Simulation summary

1. tetragonal CuPd2F6 (space group P4_2/mnm): HSE electronic permittivity 3.03, refractive index 1.74, birefringence 0.002, reflectance below the gap 0.073, electronic polarisability 11.3 Å³ per formula unit
2. orthorhombic Hf2Sb2S7 (space group Imm2): r2SCAN and r2SCAN+rVV10 (remark: has imaginary modes) electronic permittivity 8.36, refractive index 2.89, birefringence 0.908, reflectance below the gap 0.236, electronic polarisability 47.4 Å³ per formula unit, highest polar longitudinal frequency 382 cm-1
3. rhombohedral BaGa2As2O7 (space group R32): r²SCAN electronic permittivity 3.04, ionic permittivity 6.84, refractive index 1.74, birefringence 0.089, reflectance below the gap 0.074, electronic polarisability 20.1 Å³ per formula unit
4. orthorhombic Sr5Sn2P6 (space group Pbam): r2SCAN and r2SCAN+rVV10 electronic permittivity 8.57, ionic permittivity 7.00, refractive index 2.93, birefringence 0.051, reflectance below the gap 0.241, electronic polarisability 59.5 Å³ per formula unit